Simulation summary

Formula & Symmetry & Case & Method & Remark & Result \\
\hline
Al(CH3)3 adsorbed on Si(100)-(2×1) with each dimer atom bonded to a single Cl & - & coverage 0.85 per nm², reacted: split into AlC2H6Cl (with Cl from the surface, unbound) and CH3 (on Si), 1 Al-C bond opened & RPBE-D3//r²SCAN+rVV10 & not checked against measurements; counts from the monomer, though the vapour can be largely dimers; other products may be lower & reactive chemisorption energy, gas-phase reference (negative = exothermic) -1.31 eV \\
SiCl2CH2CHCH2* on Ni/Si-terminated NiSi(111) & - & - & optB88-vdW//rev-vdW-DF2 & the same calculation in rev-vdW-DF2 missed its lab check & E_form using CH4, SiH4, HCl and H2 gases as references -1.06 eV \\
interstitial Cu in borosilicate glass at 4 B : 15 Si & - & charge state +2, averaged over the lowest-energy site in each cell & DFT-r2SCAN & this method missed its lab check; the glass is a bond-switching model & distance from Cu to its nearest neighbor 1.92 angstrom \\
fluorinated monoclinic ZrO2(-111), with 18.0 F per nm² & - & ligand transfer F* + AlCl(CH3)2 → Cl* + AlF(CH3)2, which hands Cl to a top Zr atom (originally bonded to 5 F and 3 O), 1.33 nm² cell & HSE06-D3(BJ)//r²SCAN+rVV10 & r2SCAN+rVV10 missed its lab check on barriers; a higher saddle may lie on the way; other bonds change too; the barrier may be largely the molecule's release from another site; the product has a lower form; the starting site has a lower form; the surface is metastable, as it has a lower form & overall activation energy with desorption included, taken as the largest climb from any state to a later one 2.50 eV \\
BaIn4Ir & Pmma & crystal structure from r²SCAN, cell edges b, c, a in order of increasing length & LAK & - & ballistic-limit conductance per cross-sectional area, current crossing the (111) plane 0.296 ×10¹⁵ S/m² \\
β2(2×4) GaAs (001) slab with an otherwise bare surface & - & reaction H* → H(g) (desorption of a radical) at a surface Ga atom at the trench's edge, adjacent to a bare arsenic site, in-plane cell area 2.55 nm² & RPBE//r²SCAN+rVV10 & not checked against measurements & E_desorption 1.58 eV \\
Hf0.5Zr0.5O2 in space group Pca2₁ (No. 29) & - & coherent with the (001) plane of the polar phase at +3% biaxial strain, in its own most stable orientation, one SQS supercell (Hf16Zr16O64) & DFT (LDA) & not checked against measurements & smallest pseudocubic lattice constant 4.894 angstrom; intermediate pseudocubic lattice parameter 5.147 angstrom; longest pseudocubic lattice constant 5.354 angstrom \\
a-In-Ga-Zn-O (In:Ga:Zn = 4:2:3) containing an Cl_i defect & - & charge -1, as a chloride ion, with Cl bonded to Zn at 2.61 Å, In at 2.61 Å, In at 2.87 Å, In at 2.90 Å & DFT-r2SCAN & a learned potential made the glass & highest harmonic wavenumber of the defect with the host atoms frozen 297 cm^-1; net charge on that Cl (Bader partitioning) -0.69 e \\
(11-20)-oriented 180° domain wall in Ga0.750Sc0.250N with the wurtzite structure & - & {11-20} inversion domain boundary, 240 sites, one random draw of the alloy disorder & HSE06 on r²SCAN+rVV10 geometries & not checked against measurements & wall energy 270 mJ/m²; mean Eb for domain wall motion by one step, wall kept flat 209 mJ/m² \\
reaction Ta(N(CH3)2)5(g) + 3/2 [AlCl3]2(g) + 2 H2(g) → Al3Ta(s) + 5 CH3NCH2(g) + 9 HCl(g) & - & - & rev-vdW-DF2 & this method missed its lab check, putting depositions too far uphill & E_elec(products) − E_elec(reactants) 16.66 eV; free energy of reaction, ΔGr, at 200 °C and a partial pressure of 1 bar for each gas 8.89 eV; free energy of reaction, ΔGr, at 300 °C and a partial pressure of 1 bar for each gas 7.46 eV; free energy of reaction, ΔGr, at 400 °C and a partial pressure of 1 bar for each gas 6.03 eV \\
the aqueous oxidation of the Ge-H bond of GeH(GeH3)F-H (a cluster model of germanium) by peracetic acid & - & 3 further explicit waters, etchant at 1 mol/L, an alternative to the lowest path found, one-step oxidation & ωB97M-V/C-PCM//B3LYP-D4 & this method missed its lab check; probably too high, as this functional overestimates saddles with a long O-O bond; ωB97M-V's barriers for Ge and SiGe are far above those from measured etch rates & largest free energy barrier at 25 °C measured from the reactants or any preceding minimum 151.6 kJ mol⁻¹ \\
Lu-doped wurtzite Al0.75Sc0.25N with Lu on 2.08% of cation sites & - & fully relaxed, single Al35Sc12LuN48 SQS & DFT-r2SCAN & the same calculation in r2SCAN+rVV10 missed its lab check & thickness-mode electromechanical coupling coefficient kt² 15.0 % \\
a-In-Ga-Zn-O (In:Ga:Zn = 10:1:1) containing an H_i defect & - & sample #2 (177 atoms), Fermi level at the CBM, relative to ½H2 & DFT-HSE06 & a learned potential made the glass; not checked against measurements; includes a lasting rearrangement of the glass & E_form at the most stable site (OH beside 2 trapped e⁻, q = -1) 0.79 eV \\
4H-CSi & P6_3mc & point defect Mo_Si, quasi-cubic Si site, spin moment 1 μB in charge state +1 and 2 μB in charge state 0 & HISS + one-dimensional multiphonon theory with HSE06 coupling & from an extrapolated curve; other routes probably dominate; such values missed their lab check badly, and real capture can be far faster & hole-capture cross section of the 0 charge state at 300 K, direct multiphonon process 1.7e-19 cm² \\
β-N4Si3 & P6_3/m & point defect Ta_i & DFT-r2SCAN & - & tantalum Bader net charge at a total defect charge of +4 2.22 e; tantalum Bader net charge at a total defect charge of +3 1.93 e; tantalum Bader net charge at a total defect charge of +2 1.44 e; tantalum Bader net charge at a total defect charge of +1 1.04 e; tantalum Bader net charge at a total defect charge of 0 0.69 e; tantalum Bader net charge at a total defect charge of -1 0.32 e \\
antipolar orthorhombic (Pbca) HfO2 with Si on 6.25% of the cation sites, with the dopants filling adjacent cation planes in turn, normal to the polar phase's c axis & - & stress-free, Hf30Si2O64 cell & DFT-r2SCAN & not checked against measurements & energy relative to the polar o-phase (Pca2_1) 17.5 meV per formula unit \\
polar orthorhombic (Pca21) Hf0.5Zr0.5O2 with S on 6.25% of the anion sites & - & cell and ions relaxed to zero stress, single Hf16Zr16O60S4 SQS cell, single-domain state, 1 along the long axis, 3 along P measured from the fluorite phase & DFT-HSE06 & not checked against measurements & piezoelectric coefficient e33 -1.53 C/m2; piezoelectric coefficient e31 -1.40 C/m2; piezoelectric coefficient e32 -1.50 C/m2; piezoelectric coefficient e15 -0.16 C/m2; piezoelectric coefficient e24 0.66 C/m2 \\
the reaction BHCl* → BCl* + H* on Ir(111) & - & - & optB88-vdW//rev-vdW-DF2 & not checked against measurements & ΔrE for separately adsorbed species -0.96 eV \\
Ge_In + H near the interface of amorphous HfO2 on amorphous In3GaZn2O8 & - & d_int = 3.3 Å (in a-In3GaZn2O8, from interface #1) & DFT-r2SCAN & one site in one model; shallow levels aren't counted; its depth differs with its charge & stable defect charge from VBM to CBM of amorphous In3GaZn2O8 2 e \\
*HN(CH3)2 → *N(CH3)2 + *H on theta-CuAl2(001) (Al-terminated) & - & - & optB88-vdW//rev-vdW-DF2 & not checked against measurements & ΔrE for separately adsorbed species -0.01 eV \\
As-doped Si (Fd-3m, 9.2×10²⁰ cm⁻³, 1.85 at.% substitutional As) & - & without spin-orbit coupling, periodic arrangement of neutral dopant atoms, undoped bulk r2SCAN cell dimensions & LAK on r²SCAN geometries & the same calculation in HSE06 missed its lab check; the Fermi level is uncertain & EF − EV 1.377 eV \\
hydrolytic scission of the Si–N linkage of Si(NH2)2(OH)-NHSiH3, a molecular model of silicon nitride, facilitated by F⁻ in aqueous medium & - & 3 additional explicit water molecules, 1 M etchant, associative mechanism & LC-ωPBE-D3(BJ)/SMD//B3LYP-D4 & this method missed its lab check; ωB97M-V's Si-N barriers are far below those from measured etch rates & largest free energy barrier at 25 °C measured from the reactants or any preceding minimum 77.0 kJ mol⁻¹; log10 of the pseudo-first-order Eyring rate constant per bond in s⁻¹ at 25 °C and 1 mol/L etchant -0.7 \\
isolated system of one neutral helium atom and one neutral beryllium atom & - & lowest-lying state found, classical elastic scattering, repulsive part of the interaction, vs. relative kinetic energy & scalar-relativistic ωB97M-V & not checked against measurements & elastic momentum-transfer cross section Qm at 100 eV 0.543 Å²; elastic momentum-transfer cross section Qm at 300 eV 0.187 Å²; elastic momentum-transfer cross section Qm at 1000 eV 0.0421 Å² \\
the aqueous cleavage of the Si-N bond of Si(NH2)3-NHSi(OH)3 (a cluster model of silicon nitride) by HF2⁻ & - & 3 further explicit waters, etchant at 1 mol/L, associative path & ωB97M-V/SMD//B3LYP-D4 & this method missed its lab check; probably overstates the barrier, as another protonated group would leave first; ωB97M-V's Si-N barriers are far below those from measured etch rates & largest free energy barrier at 25 °C measured from the reactants or any preceding minimum 48.1 kJ mol⁻¹; log10 of the pseudo-first-order Eyring rate constant per bond in s⁻¹ at 25 °C and 1 mol/L etchant 4.4; log_10 of the per-bond second-order Eyring rate constant (M⁻¹ s⁻¹) at 25 °C in the dilute limit 9.0 \\
gas-phase dissociative ionization e⁻ + Ir(C5Me5) → Ir + C5Me5⁺ + 2 e⁻ & - & - & B2GP-PLYP-D3(BJ)//ωB97X-D3(BJ) & not checked against measurements; includes a large, rough spin-orbit shift; a ground state's spin is unsure & 0 K thermochemical threshold energy 10.08 eV \\
Pca2₁ HfO2 with Ba on 3.12% and Nb on 6.25% of the cation sites & - & fully relaxed, single Hf29Nb2BaO64 SQS & r²SCAN+rVV10 & not checked against measurements & a lattice parameter 5.250 angstrom; unit-cell parameter b 5.038 angstrom; c 5.065 angstrom \\
W & Im-3m & N bound to a monovacancy & RPBE on rescaled r²SCAN geometries & not checked against measurements & log10 of the vacancy concentration per host atom required to trap 50% of the N at 100 °C -33.4; log10 of the vacancy concentration per host atom required to trap 50% of the N at 400 °C -18.6; log10 of the vacancy concentration per host atom required to trap 50% of the N at 800 °C -11.8 \\
monoclinic HfO2 & - & point defect Ba_Hf, net spin moment: 1 μB for charge -1, 0 μB for charge -2 & DFT-HSE06 & one charge is never the lowest (negative U); such energies were too low in their lab check & vertical emission energy for recombination of a conduction band electron with the defect in charge state -1 2.56 eV; vertical absorption energy for exciting an electron from the defect at charge -2 to the conduction band 5.37 eV \\
pristine AlN (10-10) facet & - & C atom (in C2H5O; bonded to 2 H, O and C) of reacted EtOH (split into C2H5O (on Al) and H (on N)), at a coverage of 1.08/nm² & PBEsol ΔSCF on r²SCAN+rVV10 geometries & not checked against measurements; other products may be lower & core-level C 1s binding-energy shift (relative to C bonded to 2 H, O and C in gaseous EtOH) -1.47 eV \\
HfO4Zr & Pc & V_O-Al_Hf, polar orthorhombic polymorph, (001) planes occupied alternately by hafnium and zirconium, defect of net charge +1 at the oxygen position 2.04 to 2.13 Å from 2 Hf and 2.17 Å from 1 Zr & DFT-r2SCAN & - & Bader charge of one O atom 3.1 Å from the defect center -1.42 e; average partial charge from Bader analysis of 2 oxygen atoms 3.2 Å away from the defect center -1.32 e; Bader charge of one Zr atom 3.2 Å from the defect center 2.63 e; Bader charge of one Hf atom 3.3 Å from the defect center 2.61 e; average partial charge from Bader analysis of 2 oxygen atoms 3.4 Å away from the defect center -1.35 e; Bader charge of one Zr atom 3.4 Å from the defect center 2.68 e \\
gas-phase reaction InMe2(NEtMe) → InMe2 + NEtMe & - & - & a collision-limit estimate on ωB97M-V//PBE0-D3(BJ) & not checked against measurements & upper bound on log10(k∞/s⁻¹) at 200 °C -9.2; upper bound on log10(k∞/s⁻¹) at 300 °C -4.2; upper bound on log10(k∞/s⁻¹) at 400 °C -0.6 \\
non-crystalline SiO2 with 4.1 surface OH groups per square nanometer & - & MoO2Cl2 adsorbed on a full inhibitor layer of dichlorodimethylsilane (bound by SiMe2Cl2 + H* → SiC2H6Cl* + HCl; 2.8 per nm²), simulation cell cross-section 1.45 nm² & r²SCAN+rVV10 & not checked against measurements; one patch of a glass that a learned potential made; the slab has a lower form & energy change on adsorption of the intact molecule (negative if bound) -0.44 eV \\